{"formula": "BNbS4", "sg": "No. 141", "xc": "MACE-MPA-0 (machine-learned potential)", "elastic stiffness c44 [GPa]": 39.64, "maximum phonon frequency at Γ (simulation cell) [cm⁻¹]": 585.6, "Poisson's ratio (Hill)": 0.340, "polycrystalline longitudinal sound velocity [km/s]": 6.288, "transverse elastic wave velocity in the polycrystal [km/s]": 3.095, "Debye temperature ΘD from the average sound velocity [K]": 396.6}
{"formula": "Ba2HfZrO6", "sg": "P4/mmm", "xc": "DFT-PBEsol", "elastic stiffness c44 [GPa]": 91.88}
{"formula": "BiFeLaO6Sc", "sg": "No. 146", "xc": "DFT (r2SCAN)", "remark": "not the ground state", "elastic stiffness c44 [GPa]": 59.31, "maximum local spin moment [μ_B]": 3.855, "energy relative to the composition-weighted average of ScBi2FeO6 and ScLa2FeO6 in their R3 forms [meV atom⁻¹]": 6.908, "Poisson's ratio (Hill)": 0.282, "polycrystalline longitudinal sound velocity [km/s]": 5.478, "transverse elastic wave velocity in the polycrystal [km/s]": 3.016}
{"formula": "AgCuLi4Sb2", "sg": "No. 160", "xc": "SevenNet-l3i5 (machine-learned potential)", "elastic stiffness c44 [GPa]": 10.76}
{"formula": "Hg2SSe", "sg": "No. 186", "xc": "Stillinger-Weber (force field)", "elastic stiffness c44 [GPa]": 19.19, "Poisson's ratio (Hill)": 0.340, "polycrystalline longitudinal sound velocity [km/s]": 3.314, "transverse elastic wave velocity in the polycrystal [km/s]": 1.631, "Debye temperature ΘD from the average sound velocity [K]": 182.8}
{"formula": "Al2NP", "sg": "No. 156", "xc": "MACE-MPA-0 (machine-learned potential)", "elastic stiffness c44 [GPa]": 53.89, "Poisson's ratio (Hill)": 0.300, "HV (empirical estimate) [GPa]": 8.209, "polycrystalline longitudinal sound velocity [km/s]": 8.394, "transverse elastic wave velocity in the polycrystal [km/s]": 4.485, "Debye temperature ΘD from the average sound velocity [K]": 602.1}
{"formula": "Mn2FeCo", "sg": "P4mm", "xc": "MEAM (force field)", "elastic stiffness c44 [GPa]": 100.6, "Poisson's ratio (Hill)": 0.363}
{"formula": "AlAsInP", "sg": "No. 156", "xc": "DFT (r2SCAN)", "elastic stiffness c44 [GPa]": 30.78, "Poisson's ratio (Hill)": 0.276, "polycrystalline longitudinal sound velocity [km/s]": 5.343, "transverse elastic wave velocity in the polycrystal [km/s]": 2.972, "Debye temperature ΘD from the average sound velocity [K]": 340.5}